First-principles data

Within r2SCAN, BaLaGa3O7 (Cmm2) is found to have an average Bader charge of Ba of 1.63 e, an average Bader charge of La of 2.23 e, an average Bader charge of Ga of 1.89 e and an average Bader charge of O of -1.36 e. Within r2SCAN, Hf2GaGe3 (#38) is found to have an average Bader charge of Hf of 1.46 e, an average Bader charge of Ga of -0.24 e and an average Bader charge of Ge of -0.89 e. Within r2SCAN+rVV10, C5H6N2S (C2/c) is found to have an average Bader charge of C of 0.22 e, an average Bader charge of H of 0.28 e, an average Bader charge of N of -1.32 e and an average Bader charge of S of -0.17 e. Sc2PuS4 (#63) was studied in r2SCAN, where its average Bader charge of Sc equals 1.82 e, its average Bader charge of Pu equals 1.68 e and its average Bader charge of S equals -1.33 e. Within r2SCAN+rVV10, NaTaBr6 (#148) is found to have an average Bader charge of Na of 0.88 e, an average Bader charge of Ta of 2.33 e and an average Bader charge of Br of -0.53 e. Within r2SCAN, HfAsSe (#71) is found to have an average Bader charge of Hf of 1.89 e, an average Bader charge of As of -0.86 e and an average Bader charge of Se of -1.03 e. Within r2SCAN+rVV10, Ca5SnTe6 (C2/m) is found to have an average Bader charge of Ca of 1.47 e, an average Bader charge of Sn of 0.80 e and an average Bader charge of Te of -1.36 e. CsIn5S8 (#12) was studied in r2SCAN, where its average Bader charge of Cs equals 0.84 e, its average Bader charge of In equals 1.43 e and its average Bader charge of S equals -1.00 e.